{"formula": "Tl3TaO4 (110) surface", "sg": "Imm2", "xc": "r²SCAN", "specific surface energy [J/m^2]": 0.27}
{"formula": "ordered In0.25Ga0.75N (010) surface", "sg": "Cm", "xc": "r²SCAN", "specific surface energy [J/m^2]": 1.66}